Calculated properties

LAK on r²SCAN geometries predicts that an O atom (bonded to 2 Ga and 1 Zn; 2.82 Å from the defect) at an O vacancy holding one H (charge -1; as H on metal; the missing O was bonded to 1 In, 1 Ga and 1 Zn; nearest metals Ga at 1.8 Å, Zn at 1.9 Å, In at 2.6 Å, Ga at 2.8 Å and Ga at 3.4 Å) in amorphous InGaZnO4 of low density (5.53 g/cm³) (remark: such values missed their lab check; a learned potential made the glass; metals trap two of the electrons, and in HSE06 such forms are almost never as stable as charge +1) has a quadrupole coupling C_Q of ¹⁷O of 5.26 MHz.